Calculated properties

crystal & functional & remark & formation energy of a W vacancy, E$_{f}$^vac [eV] & SIA formation energy of W [eV] \\
\hline
volume diffusion of tungsten in its own lattice & DFT-r2SCAN & this method missed its lab check & 3.56 & 11.02 \\